Within PET-MAD-S 1.6 (machine-learned potential), rhombohedral Po(10-10) (5.5 Å thick) is found to have a surface energy of 0.33 J/m².

Pt3O4(111) (Pm-3n) (4.8 Å thick) was studied in GGA-PBEsol, where its surface energy equals 1.76 J/m².

LaPd2Au(001) (Pmma) (6.8 Å thick) was studied in GGA-PBEsol, where its surface energy equals 1.11 J/m².

Within GGA-PBEsol, V2CoNiSi2(11-20) (R-3m) (3.8 Å thick) is found to have a surface energy of 2.13 J/m².

The (100) surface of CdAs2 (P41212) (8.4 Å film) was studied in HSE06, where its surface energy equals 0.63 J/m².

Fe(111) (Fm-3m) (5.9 Å thick) was studied in PET-OMat-S (machine-learned potential), where its surface energy equals 2.53 J/m². In experiments on Fe (phase not stated), the mean surface energy is 1.95 J/m² (crystal-vapour).

Nb2C(10-10) (P-3m1) (5.4 Å thick) was studied in LDA (remark: doubtful: it includes the strain energy of another functional's geometry), where its surface energy equals 3.39 J/m².

Within OFR2, L12 TiIr3(111) (11.1 Å thick) is found to have a surface energy of 2.74 J/m².

Ta7Cr6(10-11) (R-3m) (12.6 Å thick) was studied in r2SCAN+rVV10, where its surface energy equals 3.57 J/m².

Within N12, scheelite-type YVO4(101) (I41/a) (13.7 Å thick) (remark: doubtful: it includes the strain energy of another functional's geometry) is found to have a surface energy of 0.88 J/m².

Within GGA-PBEsol, Na2CdSnS4(100) (I-4) (6.4 Å thick) is found to have a surface energy of 0.38 J/m².

Within PET-OMat-S (machine-learned potential), IrNi5Zn6(010) (Cmmm) (12.2 Å thick) is found to have a surface energy of 1.53 J/m².

PtPdIn(010) (C2/m) (8.2 Å thick) was studied in GGA-PBEsol, where its surface energy equals 1.55 J/m².

La3InSn3(001) (C2/m) (14.7 Å thick) was studied in HSE06 (remark: doubtful: it includes the strain energy of another functional's geometry), where its surface energy equals 0.78 J/m².

Within r2SCAN+SOC, the (100) surface of InGa4P4Sb (Imm2) (7.9 Å film) (remark: doubtful: it includes the strain energy of another functional's geometry) is found to have a surface energy of 0.67 J/m².

ZrAuGa(11-20) (P63mc) (8.7 Å thick) was studied in AM05 (remark: doubtful: it includes the strain energy of another functional's geometry), where its surface energy equals 1.99 J/m².

Within GGA-PBEsol, MgMnZn6(010) (Amm2) (12.4 Å thick) is found to have a surface energy of 1.05 J/m².

YSc2Al(110) (P4mm) (7.0 Å thick) was studied in GGA-PBEsol, where its surface energy equals 1.21 J/m².

BaZnOS(100) (Pca21) (12.5 Å thick) was studied in r²SCAN, where its surface energy equals 0.42 J/m².

Within vdW-DF3-opt1, CaRu4Ge6(001) (I-42m) (9.1 Å thick) (remark: doubtful: it includes the strain energy of another functional's geometry) is found to have a surface energy of 1.76 J/m².

Co5Pd(110) (P4/mmm) (7.2 Å thick) was studied in GGA-PBEsol, where its surface energy equals 2.52 J/m².

Within HSEsol, the (010) surface of SrBiO2Br (P21/m) (10.6 Å film) (remark: doubtful: it includes the strain energy of another functional's geometry) is found to have a surface energy of 0.52 J/m².

Within GGA-PBEsol, AgBO2(001) (C2/c) (11.4 Å thick) is found to have a surface energy of 0.70 J/m².

CoPTe(010) (P21/c) (11.5 Å thick) was studied in r²SCAN (remark: doubtful: it includes the strain energy of another functional's geometry), where its surface energy equals 1.09 J/m².

MnSb2(111) (Pa-3) (7.5 Å thick) was studied in r²SCAN, where its surface energy equals 0.67 J/m².

Within HSE06, the (110) surface of La2NiGa6 (Fm-3m) (9.4 Å film) (remark: doubtful: it includes the strain energy of another functional's geometry) is found to have a surface energy of 1.10 J/m².

Hf2Co3Al(10-10) (P63/mmc) (8.7 Å thick) was studied in SevenNet-l3i5 (machine-learned potential), where its surface energy equals 2.13 J/m².

Within r2SCAN+rVV10, ZrCo4Ge6(001) (I-42m) (8.5 Å thick) is found to have a surface energy of 1.55 J/m².

Within MACE-MPA-0 (machine-learned potential), UCo(110) (I213) (4.4 Å thick) is found to have a surface energy of 1.87 J/m².

Within r²SCAN, Ti3V2C5(010) (C2/m) (8.4 Å thick) is found to have a surface energy of 1.52 J/m².

The (001) surface of SrLaAu3 (Cmcm) (6.9 Å film) was studied in GGA-PBEsol, where its surface energy equals 0.94 J/m².

Within rMS-RPBEl, SrMgIrO6(11-20) (P312) (10.4 Å thick) (remark: doubtful: it includes the strain energy of another functional's geometry) is found to have a surface energy of 0.31 J/m².